Relaxed structures from a DFT study of interstitial Pt in GaAlSb2 (P-4m2)

They can include metastable forms and reference structures, such as a clean host or a free molecule. Learned potentials proposed many of the starting structures, and made any amorphous part.

A periodic cell (Al12Ga12PtSb24, charge -2), relaxed in DD-RSH-CAM:
49
Lattice="-4.3383 -8.6766 -6.1288 4.3383 -8.6766 6.1288 -8.6766 4.3383 6.1288" pbc="T T T"
Al -2.242 -10.787 -3.144
Al -2.276 -6.565 -3.128
Al -6.61 -6.477 -3.07
Sb -2.204 -12.985 -1.613
Sb -6.521 -8.686 -1.583
Sb -2.195 -4.374 -1.601
Sb -6.502 -4.32 -1.533
Sb -2.226 -8.686 -1.406
Ga -0.059 -4.409 -0.059
Ga -8.71 -4.304 -0.072
Ga -0.086 -12.977 -0.038
Ga -4.318 -4.331 -0.015
Ga -4.409 -8.675 0.058
Ga -0.035 -8.67 0.061
Ga -12.212 -4.358 0.596
Sb -0.142 -15.075 1.531
Sb -4.38 -10.876 1.523
Sb 0.009 -10.858 1.53
Sb -8.627 -6.614 1.48
Sb -4.368 -6.48 1.549
Sb 0.032 -6.491 1.548
Sb -0.109 -2.337 1.525
Sb -4.366 -2.148 1.489
Sb -8.663 -2.014 1.513
Pt -10.138 -4.33 1.991
Al -6.578 -10.84 2.982
Al -2.182 -10.847 3.033
Al -2.164 -6.498 3.032
Al -6.522 -2.145 3.029
Al -6.537 -6.517 3.072
Al -2.229 -2.207 3.05
Al 2.117 -10.771 3.151
Al 2.147 -6.598 3.161
Sb -6.492 -13.015 4.432
Sb -6.557 0.026 4.54
Sb -6.566 -8.704 4.568
Sb -2.137 -8.67 4.552
Sb -2.227 -4.357 4.602
Sb -6.583 -4.324 4.566
Sb 2.45 -8.693 4.743
Ga 0.124 -8.69 6.003
Ga -4.354 -8.626 6.029
Ga -4.38 -0.047 6.042
Ga -4.414 -4.352 6.121
Ga -0.008 -4.357 6.094
Sb -0.058 -6.551 7.594
Sb -4.453 -6.52 7.63
Sb -4.433 -2.173 7.623
Al -2.238 -6.514 9.083

A periodic cell (Al12Ga12PtSb24, charge +4), relaxed in DD-RSH-CAM:
49
Lattice="-4.3383 -8.6766 -6.1288 4.3383 -8.6766 6.1288 -8.6766 4.3383 6.1288" pbc="T T T"
Pt -5.3 -8.672 -3.73
Al -6.563 -6.553 -3.121
Sb -2.19 -13.042 -1.525
Sb -2.128 -8.694 -1.488
Sb -6.47 -4.41 -1.523
Sb -2.202 -4.31 -1.546
Sb -6.437 -8.689 -1.333
Ga -4.337 -12.967 0.017
Ga -8.648 -4.358 0.017
Ga -4.333 -4.385 0.02
Ga -4.23 -8.694 0.117
Sb 0.166 -15.096 1.536
Sb -8.576 -6.522 1.544
Sb 0.18 -2.258 1.523
Sb -8.61 -2.172 1.531
Sb -4.35 -2.161 1.506
Sb -4.32 -10.88 1.629
Sb -0.003 -10.833 1.585
Sb -4.278 -6.502 1.602
Sb 0.03 -6.52 1.562
Al -2.194 -2.139 2.991
Al -2.149 -10.86 3.112
Al -6.518 -10.836 3.103
Al -10.717 -6.516 3.109
Al -6.448 -6.53 3.102
Al -2.114 -6.49 3.091
Al -10.726 -2.192 3.117
Al -6.479 -2.205 3.068
Sb -6.482 -8.695 4.648
Sb -2.174 -8.668 4.619
Sb 2.123 -8.664 4.57
Sb -6.491 -4.348 4.606
Sb -2.116 -4.274 4.587
Sb -6.526 0.014 4.552
Sb -6.501 -13.01 4.674
Ga -8.721 -0.111 6.043
Ga -0.026 -8.66 6.126
Ga 4.256 -8.683 6.063
Ga -8.712 -8.561 6.062
Ga -8.638 -4.346 6.136
Ga -4.318 -4.325 6.083
Ga -4.452 -0.01 6.146
Ga -4.317 -8.665 6.155
Sb -4.324 -6.475 7.645
Sb -0.045 -6.487 7.656
Sb -4.289 -2.193 7.653
Al -6.482 -6.493 9.162
Al -2.206 -6.467 9.196
Al -6.463 -2.156 9.16

A periodic cell (Al12Ga12PtSb24, charge -4), relaxed in DD-RSH-CAM:
49
Lattice="-4.3383 -8.6766 -6.1288 4.3383 -8.6766 6.1288 -8.6766 4.3383 6.1288" pbc="T T T"
Al -6.634 -6.434 -3.043
Sb -2.147 -4.536 -1.773
Sb -2.288 -12.851 -1.689
Sb -6.507 -8.675 -1.576
Sb -6.572 -4.303 -1.475
Sb -2.334 -8.688 -1.345
Ga -4.233 -4.316 -0.184
Ga -0.132 -12.96 -0.107
Ga -0.103 -8.674 0.108
Ga -4.458 -8.684 0.176
Ga -12.419 -4.347 0.34
Ga -7.384 -4.355 1.137
Pt -10.032 -4.421 1.289
Sb -4.39 -2.175 1.447
Sb -0.213 -15.088 1.48
Sb -4.378 -6.406 1.524
Sb -0.014 -6.449 1.538
Sb -0.196 -2.304 1.478
Sb -8.756 -1.945 1.484
Sb -4.472 -10.893 1.614
Sb -0.051 -10.88 1.553
Sb -8.756 -6.808 1.593
Al -10.994 -6.148 2.843
Al -10.972 -2.614 2.772
Al -6.594 -2.264 2.934
Al -2.198 -6.472 3.043
Al -6.575 -6.36 2.987
Al -2.233 -10.867 3.074
Al 2.116 -10.852 3.124
Al 2.124 -6.514 3.145
Al -2.283 -2.204 3.054
Al -6.633 -10.919 3.161
Sb -6.59 -8.611 4.502
Sb -6.559 -0.034 4.467
Sb -6.072 -13.027 4.613
Sb -2.124 -8.653 4.551
Sb -6.638 -4.307 4.649
Sb -2.267 -4.344 4.642
Sb 2.409 -8.691 4.66
Ga 0.129 -8.663 6.045
Ga -4.385 -8.588 5.972
Ga -8.747 -0.052 5.99
Ga -4.402 -0.091 5.986
Ga -0.009 -4.353 6.128
Ga -4.456 -4.337 6.189
Sb -4.433 -6.532 7.631
Sb -0.116 -6.542 7.654
Sb -4.414 -2.141 7.657
Al -2.28 -6.429 9.213

A periodic cell (Al12Ga12PtSb24, charge -3, net moment 1 μB), relaxed in DD-RSH-CAM:
49
Lattice="-4.3383 -8.6766 -6.1288 4.3383 -8.6766 6.1288 -8.6766 4.3383 6.1288" pbc="T T T"
Al -2.241 -10.793 -3.148
Al -2.284 -6.571 -3.13
Al -6.621 -6.468 -3.077
Sb -2.179 -12.986 -1.617
Sb -6.511 -8.687 -1.614
Sb -2.172 -4.377 -1.609
Sb -6.5 -4.321 -1.535
Sb -2.252 -8.691 -1.4
Ga -8.71 -4.298 -0.06
Ga -0.057 -12.963 -0.027
Ga -4.297 -4.331 -0.015
Ga -4.43 -8.671 0.066
Ga -0.062 -8.665 0.067
Ga -12.185 -4.358 0.644
Sb -0.153 -15.068 1.53
Sb -4.398 -10.869 1.525
Sb -0.004 -10.845 1.536
Sb -8.622 -6.61 1.465
Sb -0.116 -2.346 1.527
Sb -4.374 -2.134 1.478
Sb -8.662 -2.01 1.507
Sb -4.381 -6.486 1.553
Sb 0.024 -6.491 1.552
Pt -10.11 -4.333 2.032
Al -2.194 -10.854 3.029
Al -6.587 -10.841 2.994
Al -2.171 -6.487 3.026
Al -2.237 -2.216 3.043
Al -6.522 -2.131 3.024
Al -6.546 -6.529 3.072
Al 2.112 -10.774 3.151
Al 2.149 -6.599 3.158
Sb -6.505 -13.018 4.439
Sb -2.137 -8.667 4.525
Sb -6.623 -4.323 4.542
Sb -6.522 0.027 4.545
Sb -6.543 -8.704 4.571
Sb -2.237 -4.354 4.602
Sb 2.448 -8.694 4.745
Ga 0.115 -8.692 5.986
Ga -4.325 -8.615 6.041
Ga -4.446 -4.358 6.11
Ga 0.005 -4.354 6.09
Ga -8.705 -0.077 6.071
Ga -4.339 -0.061 6.054
Sb -0.07 -6.56 7.583
Sb -4.46 -6.515 7.635
Sb -4.436 -2.189 7.622
Al -2.239 -6.518 9.088

A periodic cell (Al12Ga12PtSb24, charge +1, net moment 1 μB), relaxed in DD-RSH-CAM:
49
Lattice="-4.3383 -8.6766 -6.1288 4.3383 -8.6766 6.1288 -8.6766 4.3383 6.1288" pbc="T T T"
Pt -5.443 -8.676 -3.779
Al -6.511 -6.491 -3.114
Sb -2.201 -13.027 -1.558
Sb -2.206 -4.318 -1.576
Sb -2.182 -8.675 -1.538
Sb -6.51 -4.377 -1.512
Sb -6.504 -8.676 -1.359
Ga -4.337 -12.993 0.013
Ga -4.338 -4.355 -0.004
Ga -8.678 -4.34 0.009
Ga -4.283 -8.679 0.079
Sb 0.068 -15.037 1.533
Sb -0.012 -10.853 1.516
Sb -8.646 -6.503 1.542
Sb 0.006 -6.5 1.513
Sb 0.08 -2.312 1.527
Sb -8.656 -2.166 1.521
Sb -4.334 -2.182 1.507
Sb -4.32 -10.867 1.583
Sb -4.291 -6.485 1.561
Al -6.488 -2.199 3.032
Al -2.162 -2.183 3.015
Al -2.148 -10.871 3.087
Al -6.513 -10.85 3.074
Al -10.801 -6.511 3.076
Al -6.471 -6.502 3.055
Al -2.131 -6.475 3.08
Al -10.801 -2.164 3.065
Sb -6.523 -0.006 4.52
Sb -6.528 -13.01 4.633
Sb -6.474 -8.671 4.57
Sb -2.153 -8.671 4.588
Sb 2.148 -8.675 4.567
Sb -6.51 -4.339 4.589
Sb -2.157 -4.3 4.614
Ga -8.686 -8.608 6.006
Ga -8.707 -0.065 6.005
Ga -4.319 -8.674 6.12
Ga 0.001 -8.667 6.133
Ga 4.295 -8.673 6.112
Ga -8.685 -4.339 6.109
Ga -4.341 -4.333 6.113
Ga -4.455 0.004 6.146
Sb -4.339 -6.501 7.641
Sb -0.024 -6.488 7.656
Sb -4.331 -2.177 7.655
Al -6.51 -6.496 9.15
Al -2.189 -6.473 9.182
Al -6.503 -2.168 9.163

A periodic cell (Al12Ga12PtSb24, charge +3, net moment 1 μB), relaxed in DD-RSH-CAM:
49
Lattice="-4.3383 -8.6766 -6.1288 4.3383 -8.6766 6.1288 -8.6766 4.3383 6.1288" pbc="T T T"
Pt -5.337 -8.676 -3.731
Al -6.533 -6.518 -3.128
Sb -2.193 -4.313 -1.55
Sb -2.188 -13.04 -1.523
Sb -2.142 -8.687 -1.498
Sb -6.485 -4.401 -1.502
Sb -6.449 -8.686 -1.336
Ga -4.331 -12.978 0.024
Ga -8.658 -4.354 0.023
Ga -4.325 -4.376 0.011
Ga -4.239 -8.691 0.112
Sb 0.142 -2.294 1.55
Sb -8.622 -2.171 1.535
Sb -4.34 -2.172 1.508
Sb 0.126 -15.062 1.559
Sb -4.317 -10.879 1.623
Sb 0 -10.844 1.567
Sb -8.599 -6.517 1.554
Sb -4.277 -6.493 1.593
Sb 0.027 -6.507 1.554
Al -2.175 -2.169 2.992
Al -2.142 -10.87 3.106
Al -6.511 -10.847 3.101
Al -10.739 -6.519 3.109
Al -6.45 -6.518 3.088
Al -2.115 -6.481 3.092
Al -10.746 -2.182 3.104
Al -6.475 -2.206 3.057
Sb -6.508 0.003 4.542
Sb -6.465 -8.686 4.62
Sb -2.155 -8.671 4.612
Sb 2.142 -8.67 4.577
Sb -6.492 -4.345 4.609
Sb -2.131 -4.284 4.616
Sb -6.514 -13.014 4.675
Ga -8.685 -8.578 6.034
Ga -8.697 -0.092 6.022
Ga -4.306 -8.671 6.145
Ga -0.006 -8.663 6.13
Ga 4.274 -8.68 6.094
Ga -8.649 -4.341 6.131
Ga -4.324 -4.328 6.107
Ga -4.436 -0.005 6.147
Sb -4.321 -6.489 7.651
Sb -0.035 -6.491 7.663
Sb -4.299 -2.186 7.665
Al -6.483 -6.496 9.161
Al -2.192 -6.468 9.198
Al -6.47 -2.158 9.169

A periodic cell (Al12Ga12PtSb24, charge +2), relaxed in DD-RSH-CAM:
49
Lattice="-4.3383 -8.6766 -6.1288 4.3383 -8.6766 6.1288 -8.6766 4.3383 6.1288" pbc="T T T"
Al -6.562 -6.521 -3.055
Sb -2.199 -13.01 -1.54
Sb -6.47 -8.698 -1.531
Sb -2.152 -8.715 -1.472
Sb -6.449 -4.364 -1.509
Sb -2.114 -4.342 -1.498
Ga -4.332 -8.71 0.031
Ga -4.284 -4.364 0.007
Ga -8.576 -4.38 0.051
Sb -8.682 -6.568 1.534
Sb -4.288 -6.531 1.534
Sb 0.047 -6.527 1.542
Sb -4.324 -2.193 1.538
Sb -4.368 -10.874 1.613
Sb 0.001 -10.889 1.59
Sb -8.655 -2.194 1.552
Sb 0.021 -2.17 1.58
Sb 0.036 -15.203 1.675
Al -6.496 -6.499 2.963
Al -6.573 -10.864 3.053
Al -2.175 -10.877 3.097
Al -10.821 -6.493 3.082
Al -2.122 -6.528 3.058
Al -10.771 -2.193 3.138
Al -6.488 -2.189 3.057
Al -2.168 -2.177 3.064
Sb -2.123 -8.691 4.596
Sb 2.17 -8.702 4.565
Sb -6.509 -4.38 4.587
Sb -2.149 -4.355 4.578
Sb -6.49 0.004 4.583
Sb -6.392 -13.176 4.654
Sb -6.408 -8.562 4.655
Pt -7.553 -10.874 5.339
Ga 0.032 -8.722 6.112
Ga -8.698 -8.634 6.072
Ga -8.644 -4.379 6.143
Ga -4.325 -4.363 6.069
Ga -0.014 -4.328 6.132
Ga -8.624 0.003 6.139
Ga -4.314 -0.011 6.079
Ga -8.686 4.258 6.075
Ga -4.242 -8.695 6.164
Sb -4.348 -6.497 7.641
Sb 0.016 -6.532 7.615
Sb -4.339 -2.192 7.609
Al -2.17 -6.552 9.082
Al -6.483 -6.551 9.196
Al -6.462 -2.172 9.188
